TmPd2Si (Pnma) by r2SCAN (remark: metallic, and in good metals electrons carry most of the heat) → Pugh's ratio B/G 2.56, compressional wave velocity 4.66 km/s, shear-wave speed c$_{s}$ 2.36 km/s, Debye velocity 2.65 km/s, Debye temperature θ$_{D}$ 307 K, minimum lattice thermal conductivity 0.79 W/m·K
Sb4O5Cl2 (P21/c) by r²SCAN+rVV10 → in-plane m$_{e}$* 1.4 m_0, electron density-of-states effective mass 2.3 m_0, conduction band effective density of states N$_{c}$ at 300 K 8.8e+19 cm^-3, energy separation to the next conduction band 0.00 eV, hole effective mass m$_{h}$* 0.61 m_0, intralayer hole effective mass 0.68 m_0
rhombohedral ClHIPa (R3m) by r²SCAN+rVV10 → principal EFG component V$_{zz}$ at the H site -0.44 ×10²¹ V/m², EFG asymmetry parameter η at the H site 0.00, magnitude of the H quadrupole coupling constant 0.031 MHz, highest H NQR frequency 0.023 MHz, principal EFG component V$_{zz}$ at the I site 6.73 ×10²¹ V/m², EFG asymmetry parameter η at the I site 0.00
cubic MgNiRhSc (F-43m) by r2SCAN → interband ε$_{2}$ at 3 eV 9.9, interband ε$_{2}$ at 5 eV 8.3
cubic FeNiSiV (F-43m) by r2SCAN → perceptual lightness L* 76, color coordinate a* -2, CIELAB b* (+ yellow, − blue) -3, chroma (C*$_{ab}$) 3
trigonal As$_{2}$Ba$_{3}$Bi$_{2}$Pd$_{4}$ (P-3m1) by r²SCAN+rVV10 → magnitude of the As quadrupole coupling constant 91.9 MHz, highest As NQR frequency 45.9 MHz
orthorhombic AlCaMg$_{6}$ (Amm2) by r2SCAN → perceptual lightness L* 94, color coordinate a* 0.00, CIELAB b* (+ yellow, − blue) 2, chroma (C*$_{ab}$) 2
Li2Cd2SbP (R3m) by HSE06 → calculated band gap E$_{g}$ 0.38 eV